## Mo-W-V compound MoWV4 [F-43m, no. 216]
PBEsol results
incompressibility: 240 GPa

## Ga4SiGe3P4 [Cm]
PBEsol results
incompressibility: 80 GPa

## iridium germanide IrGe [P213, no. 198]
HSE06 results
incompressibility: 239 GPa

## Li2CaMgBrCl5 [P1, no. 1]
PBEsol results
incompressibility: 32 GPa